Calculated properties

pristine Cu(111), reaction Ru(dmpd)2 → C14H21Ru* + H* (by C-H scission; Ru(dmpd)2 = bis(2,4-dimethylpentadienyl)ruthenium) at a full inhibitor layer of aniline (bound by aniline → C6H6N* + ½ H2; 5.4 per nm²), less one molecule per cell,, 1.48 nm² supercell
functional: r²SCAN+rVV10
reacting C-H distance at the transition state: 1.80 Å
reacting H-Cu distance at the transition state: 2.19 Å
reacting C-Cu distance at the transition state: 3.22 Å

pristine Ru(0001), reaction NiCp2 → C10H9Ni* + H* (by C-H scission; NiCp2 = bis(cyclopentadienyl)nickel) at a full inhibitor layer of aniline (bound by aniline → C6H6N* + ½ H2; 1.9 per nm²), less one molecule per cell,, 1.57 nm² supercell
functional: r²SCAN+rVV10
reacting C-H distance at the transition state: 1.57 Å
reacting H-Ru distance at the transition state: 1.66 Å
reacting C-Ru distance at the transition state: 2.05 Å

bare W(110), reaction Y(MeCp)3 → C18H20Y* + H* (by C-H scission; Y(MeCp)3 = tris(methylcyclopentadienyl)yttrium) at a full inhibitor layer of aniline (bound by aniline → C6H6N* + ½ H2; 2.7 per nm²), less one molecule per cell,, 1.48 nm² cell
functional: r²SCAN+rVV10
remark: an unconfirmed saddle
reacting C-H distance at the transition state: 1.43 Å
reacting H-W distance at the transition state: 1.87 Å
reacting C-W distance at the transition state: 2.29 Å